Computed values

Crystal, Space group, Case, Method, Result
ordered Hg0.2Zn0.8S0.2Te0.8(11-20) surface, R3m, 6.4-Å-thick slab, r2SCAN meta-GGA, surface energy γ 0.24 J m-2
KH2CoPO5, Pmn21, "arsenic-for-phosphorus substitution (As_{P}), substitution level 1/4", HSE06 hybrid DFT, calculated maximum bandgap in the neighbourhood of the Fermi energy 4.549 eV; calculated E_gap (HOMO-LUMO) 4.549 eV; net spin magnetisation per cell 12 μB; highest spin magnetic moment among all atomic sites 2.716 μB
SrMg7Al5, Cm, "neutral Mg-on-Al antisite (12-fold site), 26-atom cell", optPBE-vdW, "near-Fermi-level density of states (DOS, window half-width ≈ 0.4 eV) 0.391 states/eV per atom"
TiIr3, P63/mmc, "V substituting for Ti, 1 in 6", HSE06 hybrid DFT, substitution energy 0.80 eV